{"compound": "gas-phase reaction GaCl2I → GaClI + Cl", "method": "PBE0-D3(BJ)", "reactant Ga-Cl distance to the leaving group [angstrom]": 2.111, "summed Wiberg-Mayer bond order to the departing ligand": 0.98, "relaxed stretching force constant of the bond being broken [N/m]": 259, "atoms-in-molecules (AIM) charge on the leaving ligand in the reactant [e]": -0.55, "electronic dissociation energy to frozen fragments [kJ mol⁻¹]": 396}